Computed values

According to LDA, CoPt2Ni in Pmmm has an electronic density of states near the Fermi level (within about 0.2 eV) of 1.297 states/eV per atom, an average Fermi velocity of 2.976 10⁵ m/s, a degree of spin polarisation around EF of -34.37 % and a largest single-site spin moment (m_max) of 1.778 μB. According to PBEsol, CTa in P6_3/mmc, #194 has an electronic density of states near the Fermi level (within about 0.2 eV) of 0.423 states/eV per atom and an average Fermi velocity of 6.329 10⁵ m/s. According to LDA (VWN), MoSe4Sn in P-6m2, #187 (+1.5% biaxial strain in the (0001) plane) has an electronic density of states near the Fermi level (within about 0.2 eV) of 0.315 states/eV per atom. According to LDA, AlCV2 MAX phase (+2.4% uniaxial strain along [11-20]) has an electronic density of states near the Fermi level (within about 0.2 eV) of 0.547 states/eV per atom, a ΔE vs. the undeformed cell of 6.383 meV atom⁻¹ and an applied uniaxial stress (σ > 0 for tension) of 7.436 GPa.